1. ordered Si0.5Sn0.5 (010) (Imm2, no. 44), 6.3 Å film with H-terminated surfaces: LDA calculated smallest direct gap 0.309 eV
2. Hf2Si3C5 (Cm, no. 8), vanadium dopant on a hafnium site (site 1 of 2), 1 out of 6: PBE (remark: doubtful: it relaxed to a cell whose proportions differ from the given one's by over 8%) net spin moment of the cell 0.751 μB, largest spin moment on one atom 0.376 μB
3. ordered ZrSnS2Te0.5Se1.5, two-dimensional crystal: PET-OMAD-S (machine-learned potential) formation energy -0.82 eV/atom
4. AuTlI4 (P2_1/c, no. 14), two-dimensional crystal, 2-layer stack: PBE ionization energy 5.80 eV
5. HfSSe (P3m1, no. 156), two-dimensional crystal, 1 layer thick: LDA (remark: doubtful) ionization energy 5.99 eV
6. PtLi2H2 (I4/mmm, no. 139): SCAN density of states within about 0.4 eV of the Fermi level 0.095 states/eV per atom
7. SrGa2Al2 (010) (Imm2, no. 44), 8.9-Å-thick slab: PBEsol surface energy 0.84 J/m2
8. Ti6CN5 (P-1, no. 2), boron dopant on a nitrogen site (site 1 of 3), 1 out of 10: LDA density of states within about 0.4 eV of the Fermi level 0.360 states/eV per atom
9. ordered Ga0.6Al0.4P0.2As0.8 (R3m, no. 160): PBE elastic constant C13 30.73 GPa, elastic constant C33 137.2 GPa, elastic constant C44 36.89 GPa
10. Fe2PtPd (110) (Pmmm, no. 47), 4.3-Å-thick slab: PBEsol density of states within about 0.2 eV of the Fermi level 0.894 states/eV per atom, spin polarisation near the Fermi level -64.58 %, largest spin moment on one atom 3.008 μB
11. rock-salt NaBr: revPBE Poisson's ratio (Hill average) 0.247, longitudinal speed of sound in a polycrystal 3.164 km/s, transverse speed of sound in a polycrystal 1.833 km/s, elastic Debye temperature 196.1 K; vs experiment: Poisson's ratio 0.254 (rock salt, 300 K, Hill average of single-crystal elastic constants, ultrasonic pulse), longitudinal speed of sound 3.33 km/s (NaCl structure, polycrystal, derived from elastic constants and density, VRH average), transverse speed of sound 1.912 km/s (NaCl structure, polycrystal, derived from elastic constants and density, VRH average), Debye temperature 225 K (measured at about half the Debye temperature)
12. ordered SnS1.25Te0.25Se0.5, two-dimensional crystal: PBE (remark: doubtful) work function 5.36 eV
13. tetragonal GeO2 (110), 12.5-Å-thick slab: HSE06@PBE calculated band gap 3.23 eV; vs experiment: bulk GeO2 (rutile, P42/mnm): band gap 4.68 eV
14. InGaBP3 (P3m1): PBEsol elastic Debye temperature 409.4 K
15. ordered GaTe0.25Se0.75, two-dimensional crystal: PBEsol (remark: doubtful) electron affinity 3.99 eV
16. GeSnO4 (Cmmm), Sb substituting for Ge, 1 in 4: r2SCAN calculated widest gap near the Fermi level 1.172 eV, calculated gap between filled and empty levels 0.000 eV
17. ordered Cs0.5K0.5Br, slab cut parallel to the (11-20) plane, roughly 7 Å in thickness, outermost Cs sites occupied by Tl: PBE ionization energy 5.66 eV
18. LaYO3 (010) (P2_1/m, no. 11), 5.6-Å-thick slab: LDA surface energy 1.46 J/m2
19. BiSbBr6 (R3, no. 146): PET-OMAD-S+D3(BJ) (machine-learned potential) elastic constant C44 8.20 GPa
20. epsilon-FeSi (001), 6.6-Å-thick slab: PBEsol (remark: doubtful) surface energy 2.72 J/m2
21. TiNb2N3 (Cmcm, no. 63): PET-OMAD-S (machine-learned potential) formation energy -1.53 eV/atom
22. ordered Zr0.5Ti0.5SSe (P-3m1, no. 164): PBE+D3(BJ) formation energy -1.38 eV/atom
23. ordered W0.5Mo0.5Se2 (P-6m2, no. 187), neutral vacant selenium site (next to 3 Mo), 24-atom supercell, elemental reference states: PBE+D3(BJ) formation energy 3.17 eV
24. ordered Si0.375Ge0.625 (P-43m, no. 215): PBE volume 22.5 Å³/atom
25. PbCdS2 (10-10) (R-3m, no. 166), 5.8-Å-thick slab: SCAN calculated band gap 1.39 eV
26. W3Se5S, two-dimensional crystal: BLYP (remark: doubtful) ionization energy 4.84 eV
27. orthorhombic LaGaO3 (001), 5.5-Å-thick slab: PBE+D3 (remark: doubtful: it includes the strain energy of another functional's geometry) surface energy 1.30 J/m2
28. ordered TiPtGe0.5Si0.5 (R3m, no. 160): PBEsol (remark: without LO-TO splitting) highest zone-center phonon frequency 326 cm-1
29. Cu2Al3 (C2/m, no. 12): PBEsol density of states within about 0.2 eV of the Fermi level 0.310 states/eV per atom
30. c-Si (001), 4.1 Å film with H-terminated surfaces: LDA ionization energy 5.68 eV
31. HfWN2 (P3, no. 143), neutral vacant tungsten site (6-fold site), 36-atom host supercell: r2SCAN+rVV10 density of states within about 0.4 eV of the Fermi level 0.237 states/eV per atom
32. ordered Cd0.5Zn0.5ClBr (Cm, no. 8): PBE+rVV10L hole mass (harmonic mean over directions) 1.097 m_e